DFT results

[HSE06@PBE] Bi2Sb6SeS5Te6 (Pm): computed bandgap = 0.86 eV
[r²SCAN] AuLa (Cmcm), K_La center, on 1 of 12 sublattice sites: near-Fermi-level density of states (DOS, window half-width ≈ 0.4 eV) = 0.775 states/eV per atom